Compound, Case, Method, Remark, Expansion (+) or contraction (−) of the 2–3 cation layer spacing relative to bulk (numbering starts at the face the polarization points toward) [%], Expansion (+) or contraction (−) of the 4–5 cation layer spacing relative to bulk (numbering starts at the face the polarization points toward) [%], Expansion (+) or contraction (−) of the 5–6 cation layer spacing relative to bulk (numbering starts at the face the polarization points toward) [%]
a free-standing (001) film of 6 cation layers cut from polar orthorhombic (Pca21) HfO2, "polar axis c, 1×2 cell, with 3 × (F⁻ added on the positive face and O replaced by F on the negative face) per 52 Å² cell", r2SCAN+rVV10, not checked against measurements; it may have no barrier to the lower form; only metastable, 0.3, 0.7, 0.3